First-principles data

| Formula | Symmetry | Functional | Mean distance from the Ta site to its 14 nearest neighbours [Å] |
|---|---|---|---|
| TaAg2In | P2/m | PBEsol | 3.025 |